{"formula": "Au4LaCa3", "sg": "#229", "xc": "r2SCAN-L", "density of states within about 0.4 eV of the Fermi level [states/eV per atom]": 0.684}
{"formula": "CdHgSe2", "sg": "Cm", "xc": "GGA-PBEsol", "shear modulus (Hill average) [GPa]": 14.72, "Young's modulus (Hill average) [GPa]": 40.35, "Poisson's ratio (Hill average)": 0.370, "longitudinal speed of sound in a polycrystal [km/s]": 3.236, "transverse speed of sound in a polycrystal [km/s]": 1.468, "elastic Debye temperature [K]": 161.1}
{"formula": "SnZr4S8", "sg": "#166", "xc": "MS1", "density of states within about 0.4 eV of the Fermi level [states/eV per atom]": 0.383}
{"formula": "PdMnO4", "sg": "#14", "case": "neutral Mn antisite on the Pd site (MnPd), 36-atom cell, from the pure elements", "xc": "r2SCAN+rVV10", "remark": "doubtful: it includes the strain energy of another functional's geometry", "formation energy [eV]": -4.72}
{"formula": "W2NbS3Se3", "sg": "#156", "case": "vanadium substituting for Nb, 1 in 4", "xc": "r2SCAN+D3(BJ)", "density of states within about 0.4 eV of the Fermi level [states/eV per atom]": 0.126, "spin polarisation near the Fermi level [%]": -37.24, "net spin moment of the cell [μB]": 3.578, "largest spin moment on one atom [μB]": 1.355}
{"formula": "AlHf4GeB2", "sg": "#38", "xc": "GGA-PBEsol", "density of states within about 0.4 eV of the Fermi level [states/eV per atom]": 0.600}
{"formula": "(010) Sn2SrRb2Se4 surface", "sg": "#12", "case": "4.2 Å film", "xc": "HISS", "remark": "doubtful: it includes the strain energy of another functional's geometry", "surface energy [J/m²]": 0.24}
{"formula": "KNa2CrO4", "sg": "I-42m", "case": "(100) surface, 11.5 Å film", "xc": "HSE", "calculated band gap [eV]": 2.05}
{"formula": "Al6WNb", "sg": "#12", "case": "neutral vacant Al site (VAl) (next to 8 Al, 2 Nb and 2 W), 24-atom cell, from the pure elements", "xc": "GGA-PBEsol", "formation energy [eV]": 0.94}
{"formula": "AuPd2Hf2", "sg": "#63", "xc": "OFR2", "density of states within about 0.2 eV of the Fermi level [states/eV per atom]": 0.544}
{"formula": "Ru4Zn2SnGe", "sg": "P4/mmm", "case": "neutral Ge-on-Zn antisite (8-fold site), 32-atom cell", "xc": "r²SCAN", "density of states within about 0.4 eV of the Fermi level [states/eV per atom]": 0.794}
{"formula": "Pd6ScMg", "sg": "#123", "case": "neutral Sc antisite on the Mg site (ScMg), 32-atom cell", "xc": "vdW-DF3-opt1", "density of states within about 0.4 eV of the Fermi level [states/eV per atom]": 0.792}